DFT results

B2 CaHg, geometry optimized at the r²SCAN level by PBEsol => areal ballistic conductance for transport normal to the (001) plane 0.596 ×10¹⁵ S/m², areal ballistic conductance for transport normal to the (110) plane 0.709 ×10¹⁵ S/m², areal ballistic conductance for transport normal to the (111) plane 0.773 ×10¹⁵ S/m²
hexagonal Zr$_5$Sn$_3$B (zirconium tin boride) [P6$_3$/mcm], geometry optimized at the r²SCAN level by PBEsol => areal ballistic conductance for transport normal to the (0001) plane 0.478 ×10¹⁵ S/m², areal ballistic conductance for transport normal to the (10$\bar{1}$0) plane 0.194 ×10¹⁵ S/m², areal ballistic conductance for transport normal to the (11$\bar{2}$0) plane 0.199 ×10¹⁵ S/m², areal ballistic conductance for transport normal to the (10$\bar{1}$1) plane 0.413 ×10¹⁵ S/m²